According to the study of a defect (r2SCAN, against HSE06's band edges, with one trapped carrier's self-interaction removed), a K atom occupying a Pb lattice site in tetragonal PbCrO4 in I41/amd, tetragonal has a defect formation energy for a midgap Fermi level, minimized over the allowed atomic chemical potentials of 1.31 eV. At the the study of a defect (r2SCAN+rVV10, against HSE06's band edges) level, the H interstitial in tetragonal Cd2Be5Te7 in I-4m2, tetragonal shows a defect formation energy for a midgap Fermi level, minimized over the allowed atomic chemical potentials of 1.47 eV. According to the study of a defect (r2SCAN, against HSE06's band edges), P on Ge's site in Ba4Be4Ge19 in I-43m has a defect formation energy for a midgap Fermi level, minimized over the allowed atomic chemical potentials of -0.25 eV. According to the study of a defect (r2SCAN, against HSE06's band edges), the H interstitial in orthorhombic Hg2ZnS3 in Cmc21, orthorhombic has a defect formation energy for a midgap Fermi level, minimized over the allowed atomic chemical potentials of 0.77 eV. At the the study of a defect (r2SCAN, against HSE06's band edges) level, the H interstitial in orthorhombic ZnS2 in Pnnm, orthorhombic shows a defect formation energy for a midgap Fermi level, minimized over the allowed atomic chemical potentials of 1.26 eV. At the the study of a defect (r2SCAN, against HSE06's band edges, with one trapped carrier's self-interaction removed) level, a Cu atom occupying a Zn lattice site in rhombohedral ZnGaPS in R3m, rhombohedral shows a defect formation energy for a midgap Fermi level, minimized over the allowed atomic chemical potentials of -0.11 eV. At the the study of a defect (r2SCAN, against HSE06's band edges, with one trapped carrier's self-interaction removed) level, a Se atom occupying a Br lattice site in orthorhombic Li2MgCdTe2Br2 in Pmc21, orthorhombic shows a defect formation energy for a midgap Fermi level, minimized over the allowed atomic chemical potentials of -0.11 eV. At the the study of a defect (r2SCAN, against HSE06's band edges) level, the Mg interstitial in cubic Sr3Al2Ge3O12 in Ia-3d, cubic shows a defect formation energy for a midgap Fermi level, minimized over the allowed atomic chemical potentials of 2.93 eV and an energy to form the interstitial from its elemental reservoir at a mid-gap Fermi level of -0.38 eV. At the the study of a defect (r2SCAN, against HSE06's band edges) level, Ni on Cu's site in Cu2Al4S7 in C2 shows a defect formation energy for a midgap Fermi level, minimized over the allowed atomic chemical potentials of 0.35 eV. At the the study of a defect (r2SCAN, against HSE06's band edges, with one trapped carrier's self-interaction removed) level, a Li atom occupying a Mg lattice site in orthorhombic Mg2NBr in Pna21, orthorhombic shows a defect formation energy for a midgap Fermi level, minimized over the allowed atomic chemical potentials of 2.39 eV. At the the study of a defect (r2SCAN+rVV10, against HSE06's band edges) level, the H interstitial in triclinic NiW5Mo2S14 in P1, triclinic shows a defect formation energy for a midgap Fermi level, minimized over the allowed atomic chemical potentials of 1.98 eV. According to the study of a defect (r2SCAN, against HSE06's band edges), a Si atom occupying an Al lattice site in orthorhombic LuAlO3 in Pnma, orthorhombic has a defect formation energy for a midgap Fermi level, minimized over the allowed atomic chemical potentials of 0.80 eV. According to the study of a defect (r2SCAN, against HSE06's band edges), the H interstitial in monoclinic BaSrCu4Te4 in P21/m, monoclinic has a defect formation energy for a midgap Fermi level, minimized over the allowed atomic chemical potentials of 1.32 eV. At the the study of a defect (r2SCAN, against HSE06's band edges) level, the H interstitial in cubic La3Cu3Sb4 in I-43d, cubic shows a defect formation energy for a midgap Fermi level, minimized over the allowed atomic chemical potentials of 1.26 eV. According to the study of a defect (r2SCAN, against HSE06's band edges), a Be atom occupying a B lattice site in rhombohedral BN in R3m, rhombohedral has a defect formation energy for a midgap Fermi level, minimized over the allowed atomic chemical potentials of -0.23 eV. At the the study of a defect (r2SCAN, against HSE06's band edges) level, the H interstitial in calcite-type InBO3 shows a defect formation energy for a midgap Fermi level, minimized over the allowed atomic chemical potentials of 0.76 eV. According to the study of a defect (r2SCAN+rVV10, against HSE06's band edges), the H interstitial in orthorhombic ThSnTe3 in Pnma, orthorhombic has a defect formation energy for a midgap Fermi level, minimized over the allowed atomic chemical potentials of 1.05 eV. At the the study of a defect (r2SCAN, against HSE06's band edges, with one trapped carrier's self-interaction removed) level, a N atom occupying an O lattice site in hexagonal Y2AgAuO4 in P-6m2, hexagonal shows a defect formation energy for a midgap Fermi level, minimized over the allowed atomic chemical potentials of 4.53 eV. At the the study of a defect (r2SCAN, against HSE06's band edges) level, interstitial H in Y2SiO4Te in Pbcm shows a defect formation energy for a midgap Fermi level, minimized over the allowed atomic chemical potentials of 1.85 eV. According to the study of a defect (r2SCAN+rVV10, against HSE06's band edges), the H interstitial in monoclinic Sc2TeI4 in C2/m, monoclinic has a defect formation energy for a midgap Fermi level, minimized over the allowed atomic chemical potentials of 1.32 eV. According to the study of a defect (r2SCAN, against HSE06's band edges), a P atom occupying a S lattice site in trigonal SrCuZnGaS4 in P31, trigonal has a defect formation energy for a midgap Fermi level, minimized over the allowed atomic chemical potentials of 1.14 eV. According to the study of a defect (r2SCAN+rVV10, against HSE06's band edges), the H interstitial in trigonal In6AsP5 in P3m1, trigonal has a defect formation energy for a midgap Fermi level, minimized over the allowed atomic chemical potentials of 1.70 eV. At the the study of a defect (r2SCAN, against HSE06's band edges) level, the H interstitial in orthorhombic Ag3TaTe3Se in Cmc21, orthorhombic shows a defect formation energy for a midgap Fermi level, minimized over the allowed atomic chemical potentials of 1.86 eV. At the the study of a defect (r2SCAN, against HSE06's band edges) level, the Ag interstitial in monoclinic HfZrO4 in P21, monoclinic shows a defect formation energy for a midgap Fermi level, minimized over the allowed atomic chemical potentials of 5.68 eV and an E_f(Ag_i) at E_F = E_VBM + E_g/2 with μ_Ag at its elemental value of 5.68 eV.